PBEsol at r2SCAN's lattice run on AlAs, O at the As position, q = +1, C3v (remark: the structure may be metastable in r2SCAN) finished: mean distance from O to 3 Al neighbours (for the defect's O, 64-site cell, one k-point) = 1.931 Å